Computed values

Ag8TeF6 (R-3) / r²SCAN / formation energy: -0.97 eV per atom
RhPd2In3 (P4/mmm) / r²SCAN+SOC / formation energy: -0.54 eV per atom
CrSi2 (I4/mmm) / HSE06 / lowest optical phonon at the zone centre (negative if imaginary): 318.4 cm⁻¹
LaLi4Ag2 (I4/mmm), same cell size and shape as LaPd4Ag2 / HSE06 / density of states within about 0.2 eV of the Fermi level: 0.481 states/eV per atom
MnPt5 (Cmmm), ε_biax = +2% in the (010) plane / PBEsol+DMFT / largest lasting moment of a d shell in the paramagnet: 3.988 μB / largest instantaneous moment of a d shell: 4.087 μB
MgZn2Se2Te (Cm) / r²SCAN / formation energy: -0.93 eV per atom
NaSbTe2 (R-3m) / r²SCAN / formation energy: -0.54 eV per atom
Zn7S6Te (Imm2) / r²SCAN+D3(BJ)-ATM / formation energy: -0.93 eV per atom